{"compound": "hexagonal MgPbSSe", "space_group": "P-6m2", "system": "neutral Se-on-Pb antisite, pure-element reservoirs, 32-atom supercell", "method": "PET-OMat-S (machine-learned potential)", "remark": "doubtful: it includes the strain energy of another functional's geometry", "formation energy [eV]": 2.0}
{"compound": "monoclinic CsBiO2", "space_group": "C2/c", "system": "neutral missing O atom, pure-element reservoirs, 32-atom supercell", "method": "r2SCAN", "formation energy [eV]": 3.3}
{"compound": "tetragonal Ni8Cu", "space_group": "I4/mmm", "system": "neutral Cu-on-Ni antisite (next to 1 Cu and 11 Ni), nickel-rich, 27 atoms/cell", "method": "r2SCAN", "formation energy [eV]": -0.1}
{"compound": "SnPt3Se8", "space_group": "P2/m", "system": "neutral Se-on-Pt antisite (site 3 of 3), 24-atom cell, from the pure elements", "method": "r²SCAN+rVV10", "formation energy [eV]": 1.9}
{"compound": "trigonal RbLiSnF6", "space_group": "P312", "system": "neutral H interstitial, pure-element reservoirs, 27-atom supercell", "method": "HSE06", "formation energy [eV]": 1.6}
{"compound": "WMoSe2Te2", "space_group": "Pmm2", "system": "neutral Se-on-Te antisite (next to 3 W), 24-atom cell, from the pure elements", "method": "r²SCAN+rVV10+SOC", "formation energy [eV]": -0.8}
{"compound": "orthorhombic In5GaP5As", "space_group": "Pmm2", "system": "neutral missing In atom (site 3 of 5), pure-element reservoirs, 24-atom supercell", "method": "BLYP", "remark": "doubtful: it includes the strain energy of another functional's geometry", "formation energy [eV]": 3.3}
{"compound": "tetragonal LaIr2Ge2", "space_group": "P4/nmm", "system": "neutral missing Ge atom (5-fold site), pure-element reservoirs, 30-atom supercell", "method": "LDA", "remark": "doubtful: it includes the strain energy of another functional's geometry", "formation energy [eV]": 3.9}
{"compound": "tetragonal BaLa4", "space_group": "I4/mmm", "system": "neutral native Ba interstitial, lanthanum-rich, 25 atoms/cell", "method": "OFR2", "remark": "doubtful: it includes the strain energy of another functional's geometry", "formation energy [eV]": 0.9}
{"compound": "monoclinic Ga7P4Sb3", "space_group": "Cm", "system": "neutral Sb-on-P antisite (site 3 of 4), pure-element reservoirs, 42-atom supercell", "method": "r2SCAN", "formation energy [eV]": 0.5}
{"compound": "monoclinic PtPd5", "space_group": "C2/m", "system": "neutral missing Pd atom (site 3 of 3), platinum-rich, 36 atoms/cell", "method": "BEEF-vdW", "remark": "doubtful: it includes the strain energy of another functional's geometry", "formation energy [eV]": 1.0}
{"compound": "Ti5Ir3", "space_group": "P63/mcm", "system": "neutral N interstitial, 32-atom cell, from the pure elements", "method": "MACE-MPA-0 (machine-learned potential)", "formation energy [eV]": -3.4}
{"compound": "tetragonal SrPdRhGe2", "space_group": "P4/nmm", "system": "neutral Ge-on-Rh antisite, pure-element reservoirs, 30-atom supercell", "method": "r²SCAN+SOC", "remark": "doubtful: it includes the strain energy of another functional's geometry", "formation energy [eV]": 1.8}
{"compound": "orthorhombic MnCoAl12", "space_group": "Amm2", "system": "neutral missing Al atom (next to 10 Al and 1 Co), pure-element reservoirs, 28-atom supercell", "method": "HSE06", "remark": "doubtful: it includes the strain energy of another functional's geometry", "formation energy [eV]": 0.2}
{"compound": "tetragonal ScCo4Al8", "space_group": "I4/mmm", "system": "neutral Al-on-Co antisite, pure-element reservoirs, 26-atom supercell", "method": "SCAN+rVV10", "remark": "doubtful: it includes the strain energy of another functional's geometry", "formation energy [eV]": 0.9}
{"compound": "tetragonal Y2CuAl7", "space_group": "P4mm", "system": "neutral Al-on-Y antisite (next to 16 Al), pure-element reservoirs, 30-atom supercell", "method": "PBEsol", "formation energy [eV]": 2.9}
{"compound": "trigonal BaMnWO6", "space_group": "P312", "system": "neutral native Ba interstitial, pure-element reservoirs, 27-atom supercell", "method": "r²SCAN+rVV10", "formation energy [eV]": -2.2}
{"compound": "tetragonal Cs2TeCl4I2", "space_group": "I4/mmm", "system": "neutral I-on-Te antisite, pure-element reservoirs, 36-atom supercell", "method": "LDA", "remark": "doubtful: it includes the strain energy of another functional's geometry", "formation energy [eV]": 1.9}
{"compound": "orthorhombic Na4Ag2PSb", "space_group": "Amm2", "system": "neutral Na-on-Ag antisite, pure-element reservoirs, 32-atom supercell", "method": "PBEsol+D3(BJ)", "remark": "doubtful: it includes the strain energy of another functional's geometry", "formation energy [eV]": 0.0}
{"compound": "cubic Ba2TiTaO6", "space_group": "Fm-3m", "system": "neutral missing Ti atom, pure-element reservoirs, 40-atom supercell", "method": "HSE06", "remark": "doubtful: it includes the strain energy of another functional's geometry", "formation energy [eV]": 4.0}
{"compound": "LaAuSi", "space_group": "P63/mmc", "system": "neutral La interstitial, 24-atom cell, from the pure elements", "method": "HSE06", "remark": "doubtful: it includes the strain energy of another functional's geometry", "formation energy [eV]": 2.5}
{"compound": "tetragonal YRhInGa4", "space_group": "P4/mmm", "system": "neutral In-on-Rh antisite, pure-element reservoirs, 28-atom supercell", "method": "PET-OMat-S (machine-learned potential)", "formation energy [eV]": 2.9}
{"compound": "trigonal CaZnGe", "space_group": "P31m", "system": "neutral Ca-on-Ge antisite (3-fold site), pure-element reservoirs, 27-atom supercell", "method": "PBEsol", "formation energy [eV]": 3.8}
{"compound": "Ge6SSe4Te", "space_group": "P1", "system": "neutral Se-on-Ge antisite (site 6 of 6), 24-atom cell, from the pure elements", "method": "PET-MAD-S 1.6 (machine-learned potential)", "remark": "doubtful: this method may have relaxed the cell to another structure than the given one", "formation energy [eV]": 1.2}